First-principles data

FE Hf$_{0.5}$Zr$_{0.5}$O$_{2}$(111) (Pca2_1) between (111)-oriented rhodium plates with no voltage across them, 6 cation planes thick, ordered alloy, fcc Rh strained to fit the film, abrupt single-domain model, polarization counted from cubic fluorite, with 1 O added for each outermost cation at its top interface by TASK on r2SCAN+rVV10 geometries (remark: not checked against measurements; such voltages were far off in lab checks, mostly with the wrong sign) -> built-in potential difference at zero D field (electron SBH, top minus bottom) 0.83 V
Ni$_{2}$Al$_{3}$ (P$\bar{3}$m1, no. 164), Au atom occupying a Ni lattice site ($\mathrm{Au_{Ni}}$), rich limits set by the pure elements or spontaneous vacancies, ignoring other compounds by RPBE on r2SCAN geometries (remark: not checked against measurements) -> defect formation energy of dissolved Au, Ni-rich chemical potentials, bulk Au reference 0.71 eV, defect formation energy of dissolved Au, Al-rich chemical potentials, bulk Au reference -0.78 eV